DFT results

When a two-dimensional (2D) nanosheet of S4Se2Sn2Zr (C2/m) (1-layer) is calculated with r2SCAN+D3(BJ), the electron affinity is 5.6 eV.
We ran SCAN on a (1 1 0) slab of antifluorite lithium oxide (t_film = 14.6 Å) and found that its electron affinity is 1.2 eV.
When a (0 0 1) slab of ferropseudobrookite (iron dititanate) (t_film = 10.0 Å) is calculated with PBEsol, the electron affinity is 3.7 eV.
When a two-dimensional (2D) nanosheet of MnS2 (manganese disulfide) is calculated with HSE06, the electron affinity is 5.3 eV.